With r2SCAN meta-GGA, we obtain for Y3InO [C2/c] a reflectance (450 nm) of 47 %, a reflectance (550 nm) of 44 %, a reflectance (633 nm) of 48 % and a reflectance (650 nm) of 49 %.